Simulation summary

According to DD-PBE0 on HSE06 geometries, the niobium-oxygen pair (Nb$_{\mathrm{Hf}}$–O$_{\mathrm{i}}$) in monoclinic HfO$_{2}$ (charge 0, spin 1/2, about C1 symmetry, nucleus: O with 1 O at 2.03 Å and 3 Hf at 2.08 to 2.20 Å, 2.03 Å from the atom with the most spin) (remark: this charge is never the stable one) has an isotropic ¹⁷O hyperfine constant A$_{iso}$ of -48.9 MHz, a ¹⁷O anisotropic HFCC A$_{aniso}$ (A∥ = A$_{iso}$ + 2A_aniso) of -65.7 MHz, a quadrupolar coupling constant χ of oxygen-17 of -4.10 MHz and a site spin magnetisation (Voronoi-cell integration) of 0.388 electrons.